Calculated properties

antifluorite Mg₂Ge, neutral Cu at an interstitial site (Cuᵢ), 24-atom host supercell, Ge-rich regime; DFT (LDA) (remark: doubtful: it includes the strain energy of another functional's geometry); defect formation energy: 0.9 eV
Zr₃Hf₃C₄N₂ (P3̄m1, No. 164), neutral C antisite on the N site (C_N), 36-atom host supercell, chemical potentials taken from the elemental phases; r²SCAN+D3(BJ)-ATM; defect formation energy: 1.9 eV
SnSi6Ge7 (Cm), neutral Ge vacancy (site 4 of 7), 42-atom cell, from the pure elements; DFT-r2SCAN; defect formation energy: 2.2 eV
AcOBr (P4/nmm), neutral O vacancy, 24-atom cell, from the pure elements; DFT-PBEsol; defect formation energy: 6.6 eV
CsVSe3 (C2221), neutral V interstitial, 40-atom cell, from the pure elements; SevenNet-l3i5 (machine-learned potential); defect formation energy: -1.2 eV
Zr-Pd-Au compound ZrPd₁₄Au (P4/mmm, No. 123), neutral Zr antisite on the Pd site (Zr_Pd) (site 5 of 5), 32-atom host supercell, chemical potentials taken from the elemental phases; DFT-PBEsol; defect formation energy: -2.9 eV
HfZr3Al2C2 (P3m1), neutral Al interstitial, 32-atom cell, from the pure elements; DFT-HSE06 (remark: doubtful: it includes the strain energy of another functional's geometry); defect formation energy: -0.8 eV
Mg-Sc-Cu compound MgSc₄Cu₅ (P4/mmm, No. 123), neutral Mg vacancy defect (Vac_Mg), 40-atom host supercell, chemical potentials taken from the elemental phases; SCAN+rVV10 (remark: doubtful: it includes the strain energy of another functional's geometry); defect formation energy: 2.2 eV
gallium aluminum arsenide Ga₆AlAs₇ (C2, No. 5), neutral Ga antisite on the As site (Ga_As) (site 1 of 4), 56-atom host supercell, chemical potentials taken from the elemental phases; DFT-PBEsol (remark: doubtful); defect formation energy: 2.2 eV
YAlGe2O7 (C2), neutral Ge interstitial, 33-atom cell, from the pure elements; MACE-MPA-0 (machine-learned potential); defect formation energy: 3.8 eV
Mg-Ti-Ni compound MgTi₅Ni₆ (C2/m, No. 12), neutral Ti vacancy defect (Vac_Ti) (site 2 of 3), 24-atom host supercell, chemical potentials taken from the elemental phases; DFT (LDA) (remark: doubtful: it includes the strain energy of another functional's geometry); defect formation energy: 2.3 eV
Ge₃SSeTe (P1, No. 1), neutral Li at an interstitial site (Liᵢ), 36-atom host supercell, chemical potentials taken from the elemental phases; DFT-HSE06 (remark: doubtful: it includes the strain energy of another functional's geometry); defect formation energy: -0.5 eV
MgSc4Ir2Cu (R-3m), neutral Sc vacancy (next to 1 Cu, 4 Ir, 3 Mg and 6 Sc), 32-atom cell, from the pure elements; DFT-HSE06 (remark: doubtful: it includes the strain energy of another functional's geometry); defect formation energy: 1.2 eV
Mg-Ir-Cu compound Mg₂IrCu₃ (R3̄m, No. 166), neutral Ir antisite on the Cu site (Ir_Cu), 24-atom host supercell, chemical potentials taken from the elemental phases; PET-OMat-S (machine-learned potential); defect formation energy: 0.1 eV
IrAsTe (P213), neutral Ir-on-Te antisite, 48-atom cell, from the pure elements; DFT-PBEsol; defect formation energy: 3.5 eV
Pb₄SSeTe₂ (Pm, No. 6), neutral Pb vacancy defect (Vac_Pb) (next to 1 S), 32-atom host supercell, chemical potentials taken from the elemental phases; MACE-MPA-0 (machine-learned potential); defect formation energy: 1.4 eV
zirconium tantalum tungsten carbide Zr₂TaWC₄ (P2/m, No. 10), neutral C vacancy defect (Vac_C) (next to 1 Ta, 2 W and 3 Zr), 32-atom host supercell, chemical potentials taken from the elemental phases; r²SCAN+SOC (remark: doubtful: it includes the strain energy of another functional's geometry); defect formation energy: 0.4 eV
zirconium gallium antimonide Zr₄GaSb (P4/mcc, No. 124), neutral H at an interstitial site (Hᵢ), 24-atom host supercell, chemical potentials taken from the elemental phases; DFT-HSE06 (remark: doubtful: it includes the strain energy of another functional's geometry); defect formation energy: -0.9 eV
Sn₂SSe (R3m, No. 160), neutral Sn vacancy defect (Vac_Sn) (next to 3 Se), 28-atom host supercell, chemical potentials taken from the elemental phases; PET-MAD-S 1.6 (machine-learned potential) (remark: doubtful: it includes the strain energy of another functional's geometry); defect formation energy: 1.1 eV
Ti-Pd-Zn compound TiPd₂Zn₃ (P4mm, No. 99), neutral Pd vacancy defect (Vac_Pd) (next to 4 Pd, 1 Ti and 9 Zn), 24-atom host supercell, chemical potentials taken from the elemental phases; DFT-HSE06 (remark: doubtful: it includes the strain energy of another functional's geometry); defect formation energy: 1.9 eV
Au-Ag-Bi compound Au₄Ag₃Bi (Pmma, No. 51), neutral Au antisite on the Ag site (Au_Ag) (site 3 of 3), 32-atom host supercell, chemical potentials taken from the elemental phases; SCAN+rVV10 (remark: doubtful: it includes the strain energy of another functional's geometry); defect formation energy: -0.1 eV
Hf3B2Bi (P63/mmc), neutral N interstitial, 36-atom cell, from the pure elements; PET-MAD-S 1.6 (machine-learned potential); defect formation energy: -1.6 eV
tantalum niobium vanadium nitride Ta₂Nb₂VN₅ (P6̄m2, No. 187), neutral N interstitial (Nᵢ), 40-atom host supercell, chemical potentials taken from the elemental phases; DFT-r2SCAN; defect formation energy: 4.1 eV
C14 Laves phase Mg₂Ba, neutral Mg vacancy defect (Vac_Mg) (6-fold site), 36-atom host supercell, Ba-rich regime; DFT-PBEsol; defect formation energy: 0.8 eV